First-principles data

monoclinic YOs3O9 (P2_1/m); r²SCAN shifted to the HSE06 gap; calculated onset energy in excess of the band gap E_g: 0.13 eV; absorption threshold for vertical transitions at α = 10 μm⁻¹: 1.60 eV; direct optical absorption coefficient α at λ = 589 nm: 51 per μm; ideal solar cell efficiency for a 0.5 μm thick absorber with direct absorption only: 29.5 %
trigonal Ba3CaBi2O9 (P-3m1); r²SCAN shifted to the HSE06 gap; calculated onset energy in excess of the band gap E_g: 0.51 eV; absorption threshold for vertical transitions at α = 10 μm⁻¹: 2.85 eV; direct optical absorption coefficient α at λ = 589 nm: 2.4 per μm; ideal solar cell efficiency for a 0.5 μm thick absorber with direct absorption only: 17.8 %
orthorhombic LiCuSe (Pnma); r²SCAN shifted to the HSE06 gap; calculated onset energy in excess of the band gap E_g: 0.11 eV; absorption threshold for vertical transitions at α = 10 μm⁻¹: 2.89 eV; direct optical absorption coefficient α at λ = 589 nm: 2.8 per μm; ideal solar cell efficiency for a 0.5 μm thick absorber with direct absorption only: 24.7 %
La12SnGe4S28 (P1); r²SCAN shifted to the HSE06 gap; calculated onset energy in excess of the band gap E_g: 0.17 eV; absorption threshold for vertical transitions at α = 10 μm⁻¹: 3.64 eV; direct optical absorption coefficient α at λ = 589 nm: 0.00 per μm; ideal solar cell efficiency for a 0.5 μm thick absorber with direct absorption only: 10.3 %
monoclinic RbTl2PaTe4 (P2/m); r²SCAN+rVV10 shifted to the HSE06 gap; calculated onset energy in excess of the band gap E_g: 0.70 eV; absorption threshold for vertical transitions at α = 10 μm⁻¹: 2.15 eV; direct optical absorption coefficient α at λ = 589 nm: 7.1 per μm; ideal solar cell efficiency for a 0.5 μm thick absorber with direct absorption only: 15.2 %
monoclinic Na3Ce2NpTe6 (C2/m); r²SCAN+rVV10 shifted to the HSE06 gap; calculated onset energy in excess of the band gap E_g: 0.46 eV; absorption threshold for vertical transitions at α = 10 μm⁻¹: 2.57 eV; direct optical absorption coefficient α at λ = 589 nm: 1.3 per μm; ideal solar cell efficiency for a 0.5 μm thick absorber with direct absorption only: 13.0 %
tetragonal perovskite TiSnO3 (P4mm); r²SCAN shifted to the HSE06 gap; calculated onset energy in excess of the band gap E_g: 1.23 eV; absorption threshold for vertical transitions at α = 10 μm⁻¹: 3.60 eV; direct optical absorption coefficient α at λ = 589 nm: 0.00 per μm; ideal solar cell efficiency for a 0.5 μm thick absorber with direct absorption only: 1.1 %
monoclinic InSnF3 (Cm); r²SCAN+rVV10 shifted to the HSE06 gap; calculated onset energy in excess of the band gap E_g: 0.97 eV; absorption threshold for vertical transitions at α = 10 μm⁻¹: 3.51 eV; direct optical absorption coefficient α at λ = 589 nm: 0.00 per μm; ideal solar cell efficiency for a 0.5 μm thick absorber with direct absorption only: 1.0 %
orthorhombic ordered K2ZnSn0.5Ge0.5 (Amm2); r²SCAN shifted to the HSE06 gap; calculated onset energy in excess of the band gap E_g: 0.39 eV; absorption threshold for vertical transitions at α = 10 μm⁻¹: 1.88 eV; direct optical absorption coefficient α at λ = 589 nm: 28 per μm; ideal solar cell efficiency for a 0.5 μm thick absorber with direct absorption only: 15.7 %
monoclinic Rb2NpPu2S6 (C2/m); r²SCAN+rVV10 shifted to the HSE06 gap; calculated onset energy in excess of the band gap E_g: 0.05 eV; absorption threshold for vertical transitions at α = 10 μm⁻¹: 2.17 eV; direct optical absorption coefficient α at λ = 589 nm: 5.0 per μm; ideal solar cell efficiency for a 0.5 μm thick absorber with direct absorption only: 22.7 %
hexagonal BaAgAs (P-6m2); r²SCAN+rVV10 shifted to the HSE06 gap; calculated onset energy in excess of the band gap E_g: 0.20 eV; absorption threshold for vertical transitions at α = 10 μm⁻¹: 1.92 eV; direct optical absorption coefficient α at λ = 589 nm: 16 per μm; ideal solar cell efficiency for a 0.5 μm thick absorber with direct absorption only: 13.2 %
PbMn2SnO8 (Cmmm); r²SCAN+U shifted to the HSE06 gap; calculated onset energy in excess of the band gap E_g: 0.72 eV; absorption threshold for vertical transitions at α = 10 μm⁻¹: 3.10 eV; direct optical absorption coefficient α at λ = 589 nm: 0.089 per μm; ideal solar cell efficiency for a 0.5 μm thick absorber with direct absorption only: 9.9 %